DFT results

| Compound | Case | Theory | Remark | C_Q (e²qQ/h) of ¹¹⁵In [MHz] | ηQ |
|---|---|---|---|---|---|
| a-InGaZnO4 obtained at a quenching rate of 270 K ps⁻¹ | In atom (bonded to 6 O at 2.08 to 2.40 Å), pristine, quenched model 8 | DFT-r2SCAN | such values missed their lab check, which had only other elements; a learned potential made the glass | 164 | 0.54 |